Simulation summary

| crystal | symmetry | theory | result |
|---|---|---|---|
| monoclinic KCo2F6 | C2/m, monoclinic | r2SCAN+U shifted to the HSE06 gap | refractive index extrapolated to infinite wavelength 2.38 |
| orthorhombic BaSeS | Cccm, orthorhombic | r2SCAN+rVV10 shifted to the HSE06 gap | refractive index extrapolated to infinite wavelength 2.80; optical constant n at 589 nm 4.14 |
| triclinic MnOF2 | P-1, triclinic | r2SCAN+U+rVV10 shifted to the HSE06 gap | refractive index extrapolated to infinite wavelength 1.43; ion-clamped dielectric constant 2.05; optical constant n at 589 nm 1.45; long-wavelength Δn 0.103; refractive-index anisotropy at 589 nm 0.107; νd 45 |
| Ce(OH)2Cl | P21/m | r2SCAN+U shifted to the HSE06 gap | refractive index extrapolated to infinite wavelength 1.76; ion-clamped dielectric constant 3.08; optical constant n at 589 nm 1.77; long-wavelength Δn 0.030; refractive-index anisotropy at 589 nm 0.031; νd 61 |